| crystal | space group | system | theory | remark | net spin moment [μ_B/atom] | measured |
|---|---|---|---|---|---|---|
| Sr$_{2}$NiO$_{3}$Cl | P4/nmm, no. 129 | - | DFT-r2SCAN | - | 0.14 | - |
| LaCo$_{2}$P$_{2}$ (100) surface | P4/nmm, no. 129 | 6.0 Å film | DFT-r2SCAN | doubtful | 0.23 | - |
| Fe4CoSi | - | (101) film, about 11 Å thick (on the ordered crystal's own axes) | DFT-PBEsol | - | 1.73 | - |
| ZrCoHg | P$\bar{6}$2m, no. 189 | - | DFT-HSE06 | doubtful | 0.41 | - |
| EuAu2Ge2 | I4/mmm | - | DFT-r2SCAN | - | 1.37 | - |
| TiMo2Al2 | - | (100) film, about 10 Å thick (on the ordered crystal's own axes), with Co for the outermost Al | DFT-HSE06 | - | 0.36 | - |
| Fe2Ga2S5 | P63/mmc | sheet, 1 layer | rVV10 | not the ground state | 0.73 | - |
| Gd2CCl | R-3m | (11-20) surface, 3.6 Å film | DFT-HSE06 | - | 3.75 | - |
| Pd$_{2}$Ni (001) surface | I4/mmm, no. 139 | 21.8 Å film | WC | - | 0.49 | - |
| Fe3Si4 | C2/m | (001) surface, 13.3 Å film | DFT-HSE06 | - | 0.84 | - |
| RuFeSi (100) surface | Cmcm, no. 63 | 3.8 Å film | DFT-PBEsol | - | 0.69 | - |
| FeCoSi | Pnma | - | DFT-PBEsol | - | 0.60 | - |
| MoMn2B4 | Immm | (100) surface, 6.0 Å film | DFT-HSE06 | - | 0.83 | - |
| RhCo (10$\bar{1}$0) surface | P$\bar{3}$m1, no. 164 | 9.0 Å film | DFT-PBEsol | - | 0.90 | - |
| MnB | Cmcm | (001) surface, 13.2 Å film | DFT (LDA) | - | 1.00 | - |
| MnSeF | P3m1 | - | rVV10 | - | 1.33 | - |
| YAu | - | (100) slab, about 11 Å thick, with Co for the outermost Au | DFT (LDA) | - | 0.11 | - |
| europium(II) hydride (001) surface | Pnma, no. 62 | 13.8 Å film | DFT-HSE06 | - | 2.33 | - |
| Ca$_{2}$CrNbO$_{6}$ | P2$_{1}$/c, no. 14 | - | r2SCAN+rVV10 | not the ground state | 0.30 | - |
| rock-salt americium phosphide (110) surface | - | 8.0 Å film | DFT-HSE06 | - | 3.00 | - |
| MgFe$_{4}$Sn$_{6}$ | I$\bar{4}$2m, no. 121 | - | BEEF-vdW | - | 0.60 | - |
| Co$_{4}$Pt$_{4}$Ni (100) surface | I4/mmm, no. 139 | 7.9 Å film | DFT (LDA) | - | 1.04 | - |
| MoRh2Co | I4/mmm | (100) surface, 5.6 Å film | DFT-PBEsol | - | 0.38 | - |
| PdRuF6 | R-3 | (10-10) surface, 4.3 Å film | DFT-HSE06 | - | 0.25 | - |
| FeCuPt$_{3}$Pd$_{4}$ | Fmm2, no. 42 | - | DFT-r2SCAN | - | 0.58 | - |
| Co5NiGa6 | Cmmm | (010) surface, 12.0 Å film | DFT-PBEsol | - | 0.00 | - |
| Co$_{3}$Pt$_{4}$Cu (110) surface | P4/mmm, no. 123 | 3.8 Å film | HISS | doubtful: the cells may be in different spin or electronic states, so their differences needn't come from the stated change | 1.10 | - |
| Co2B | I4/mcm | - | DFT-PBEsol | - | 0.61 | saturation moment per atom = 0.507 μB (printed per 3d atom) |
| Sr$_{2}$RhCuO$_{6}$ | - | (100) slab, about 10 Å thick, with C for the outermost O | DFT-r2SCAN | doubtful | 0.20 | - |
| Fe$_{5}$Ir (100) surface | Cmmm, no. 65 | 8.1 Å film | DFT-PBEsol | - | 2.27 | - |
| CaMnRuSi2 | I-4m2 | (100) surface, 4.0 Å film | BEEF-vdW | - | 0.75 | - |
| HfFeNi$_{4}$ | R3m, no. 160 | - | DFT-PBEsol | - | 0.61 | - |